DFT results

V₂H (divanadium hydride) (C222, orthorhombic) / SOGGA / volume per atom: 9.5 Å3/atom
CoPt₂Cu (P4/mmm, tetragonal) / SevenNet-0 (machine-learned potential) / volume per atom: 13.8 Å3/atom
TiPdAs (P-62m, hexagonal) / PET-OMat-S (machine-learned potential) / volume per atom: 16.0 Å3/atom
perovskite YGaO3 (Pnma) / HISS / volume per atom: 10.8 Å3/atom
Ga₅P₂AsBi₂ (C2, monoclinic) / PET-OMat-S (machine-learned potential) / volume per atom: 25.9 Å3/atom
MgGeP2 (P-4m2) / r2SCAN / volume per atom: 21.9 Å3/atom
V3Co4Zn (R-3m) / r2SCAN / volume per atom: 11.8 Å3/atom
CaRu₂As₂ (I4/mmm, tetragonal) / PET-OMat-S (machine-learned potential) / volume per atom: 18.6 Å3/atom